At the DFT (PBE) level, BGaP2 in P3m1, No. 156 (-1% strain applied along the [0001] axis) shows a volume of 15.9 Å³ per atom.
At the DFT (PBE) level, MnV2C2 in Pbam shows a volume of 8.8 Å³ per atom.
According to MEAM (force field), Co3Fe3Ni4 in P4mm, No. 99 (remark: without LO-TO splitting) has a top optical phonon of 286 cm⁻¹.
At the HSE06@PBE level, F6KSnTl in P3m1, No. 156 shows a theoretical smallest direct gap of 6.155 eV.
At the MACE-MPA-0 (machine-learned potential) level, HfO9Sr3Ti2 in P-3m1, No. 164 shows a volume of 12.9 Å³ per atom.
According to DFT (PBEsol), TaWN2 in P3m1 has a density of states within about 0.2 eV of the Fermi level of 0.784 states/eV per atom and a mean Fermi velocity of 2.571 10⁵ m/s.
At the DFT (PBE) level, O6Si2Zr in C222, No. 21 (biaxially strained by +3% in the (001) plane) (remark: doubtful) shows a hole mass (harmonic mean over directions) of 2.977 m_e.
At the PET-MAD-S 1.6 (machine-learned potential) level, Ag in Fm-3m shows an energy relative to the P63/mmc structure of -3.00 meV/atom.
At the vdW-DF-cx level, MnPtTe2 in Pmma, No. 51 (+1% strain applied along the [100] axis) shows a net moment of 0.82 μB per atom.
According to MACE-MPA-0 (machine-learned potential), La2ScTa in Pmm2 has a shear modulus (Hill average) of 14.05 GPa, a Young's modulus (Hill average) of 38.05 GPa, a Poisson's ratio (Hill average) of 0.354, a longitudinal speed of sound in a polycrystal of 2.806 km/s, a transverse speed of sound in a polycrystal of 1.334 km/s and an elastic Debye temperature of 149.9 K.
At the PBE+D3(BJ) level, CdCu2O6Sn3 in P4mm, No. 99 shows a volume of 14.8 Å³ per atom.
According to SCAN, Pd2RuSi8Ti in P2/m, No. 10 (external pressure of 4 GPa) has a density of states within about 0.4 eV of the Fermi level of 0.353 states/eV per atom.
At the DFT (PBEsol) level, BaO9Sr2Ti3 in P4/mmm, No. 123 shows a volume of 12.1 Å³ per atom.
At the DFT (PBEsol) level, Ba2HfN4Zr in P4mm, No. 99 (remark: doubtful) shows a mean electron mass of 0.27 electron masses.
At the r2SCAN meta-GGA level, CsCl-type CoSi in Pm-3m, No. 221 (remark: doubtful: the cell is unstable against strain in DFT) shows a shear modulus (Hill average) of 86.96 GPa, a Young's modulus (Hill average) of 230.2 GPa, an elastic constant C11 of 311.1 GPa, an elastic constant C12 of 170.6 GPa, an elastic constant C44 of 100.3 GPa and a Poisson's ratio (Hill average) of 0.324.
At the DFT-LDA level, Ge3Si in P-4m2 shows a lowest optical phonon at the zone centre (negative if imaginary) of 89.39 cm⁻¹.
According to DFT (PBEsol), a two-dimensional (2D) nanosheet of Bi5SbTe9 (biaxially strained in plane by -0.5%) has a mean electron mass of 0.09 electron masses.
According to r2SCAN meta-GGA, HfNb3O8 in Immm, No. 71 has a density of states within about 0.4 eV of the Fermi level of 0.282 states/eV per atom and an energy relative to the Cmmm order of -41.12 meV/atom.
At the MACE-MPA-0 (machine-learned potential) level, MgO8Ta2Zr in P2, No. 3 (remark: without LO-TO splitting) shows a top optical phonon of 810 cm⁻¹.
At the MACE-MPA-0 (machine-learned potential) level, CaO6SrTa2 in I-42m, No. 121 (remark: without LO-TO splitting) shows a top optical phonon of 676 cm⁻¹.
According to r2SCAN meta-GGA, CuSe in P42/mmc has a density of states within about 0.2 eV of the Fermi level of 0.348 states/eV per atom and a mean Fermi velocity of 7.387 10⁵ m/s.
According to PBE+D3(BJ), ordered Hf0.5Zr0.5Cl3 in P312, No. 149 (external pressure of 4.5 GPa) has a lattice constant a of 5.869 Å, a lattice constant c of 5.645 Å, a density of 4.757 g/cm³, a mean distance to the nearest neighbour of 2.478 Å, a shortest distance from Cl to its first shell of neighbours of 2.473 Å and a longest distance from Cl to its first shell of neighbours of 2.509 Å.
According to DFT (PBEsol), HfSnS4 in Imma has an energy of formation of -0.96 eV per atom.
At the DFT (PBEsol) level, ordered MnSe0.5Te0.5 in P-6m2, No. 187 (biaxially strained by +1.2% in the (0001) plane) shows a largest spin moment on one atom of 3.998 μB.
According to PET-OMAD-S (machine-learned potential), CNbSiTa in R3m, No. 160 has an energy of formation of -0.51 eV per atom.
According to DFT (PBEsol), MgCl2 in P42/mnm (remark: without LO-TO splitting) has a top optical phonon of 316 cm⁻¹.
According to HSE06 hybrid DFT, a two-dimensional (2D) nanosheet of BiS6Sb3 has a theoretical band gap of 2.28 eV.
At the RPBE level, Al3As2Sb in P3m1, No. 156 shows a hole mass (harmonic mean over directions) of 0.234 m_e.
At the r2SCAN meta-GGA level, O6RuSr2Zr in I4/m, No. 87 (biaxially strained by +2.4% in the (001) plane) shows a lattice constant a of 5.803 Å, a lattice constant c of 8.008 Å, a density of 5.709 g/cm³, a mean distance to the nearest neighbour of 2.141 Å, a shortest distance from O to its first shell of neighbours of 1.956 Å and a longest distance from O to its first shell of neighbours of 2.108 Å.
At the MACE-MPA-0 (machine-learned potential) level, Cu3S2Se in P-6m2, No. 187 shows an energy of formation of -0.17 eV per atom.
According to PBE0@PBE, KAu3S2 in C2/m has a theoretical band gap of 2.74 eV.
According to GFN1-xTB (tight binding), Co3NiSi8 in Pm-3m, No. 221 (biaxially strained by -3% in the (110) plane) has an energy relative to the unstrained cell of 17.97 meV/atom and a mean in-plane stress, positive in tension of -7.541 GPa.